Computed values

We ran r²SCAN on Al<sub>5</sub>Sc<sub>4</sub>La (space group P4/mmm) and found that its partial DOS of La 5d states at E<sub>F</sub> per eV and La atom is 0.60, its partial DOS of La 4f states at E<sub>F</sub> per eV and La atom is 0.17, its partial DOS of Sc 3d states at E<sub>F</sub> per eV and Sc atom is 0.51 and its partial DOS of Al 3p states at E<sub>F</sub> per eV and Al atom is 0.18.
When Sc<sub>3</sub>AsTe<sub>3</sub> (space group P2<sub>1</sub>/m) is calculated with r²SCAN+rVV10, the modulus of rigidity (G) is 32.5 GPa, the E-modulus is 80.5 GPa, the Poisson's ratio is 0.24, the crystal density is 5.28 g/cm^3, the K is 51.5 GPa and the universal anisotropy index (5G_V/G<sub>R</sub> + K<sub>V</sub>/K<sub>R</sub> − 6) is 0.31.
We ran r²SCAN+rVV10 on C6H4AgN3O3 (space group P-1) and found that its second-order elastic constant C<sub>11</sub> is 49.4 GPa, its second-order elastic constant C<sub>12</sub> is 19.9 GPa, its second-order elastic constant C<sub>13</sub> is 28.1 GPa, its second-order elastic constant C<sub>22</sub> is 56.1 GPa, its second-order elastic constant C<sub>23</sub> is 28.0 GPa and its second-order elastic constant C<sub>33</sub> is 44.6 GPa.
We ran r²SCAN+rVV10 on Eu<sub>2</sub>Ba<sub>2</sub>Sb<sub>2</sub>O (space group I4/mmm) and found that its antimony 5s occupation number per atom is 1.6, its mean energy of the filled antimony 5s states measured from the Fermi level is -9.04 eV, its antimony 5p occupation number per atom is 4.4, its mean energy of the filled antimony 5p states measured from the Fermi level is -2.21 eV, its oxygen 2p occupation number per atom is 4.9 and its mean energy of the filled oxygen 2p states measured from the Fermi level is -4.32 eV.
We ran r²SCAN on Y5Sn3P (space group P63/mcm) and found that its B<sub>0</sub> is 68 GPa.
When V4CN (space group P21/c) is calculated with r²SCAN, the electric field gradient V<sub>zz</sub> at C is -0.47 ×10²¹ V/m², the η<sub>Q</sub>(C) is 0.62, the electric field gradient V<sub>zz</sub> at N is -0.79 ×10²¹ V/m², the η<sub>Q</sub>(N) is 0.57, the absolute value of the nuclear quadrupole coupling constant of nitrogen is 0.388 MHz and the highest ν<sub>NQR</sub>(N) is 0.346 MHz.
We ran r²SCAN on ZnNb (space group P4/mmm) and found that its color coordinate L* is 76, its CIELAB a* (+ red, − green) is 0.00, its b* coordinate in CIELAB colour space is -5 and its C* (CIELAB color) is 5.
When IrYSi<sub>3</sub> (space group I4mm) is calculated with r²SCAN, the interband contribution to ε<sub>2</sub> at 3 eV is 17 and the interband contribution to ε<sub>2</sub> at 5 eV is 8.1.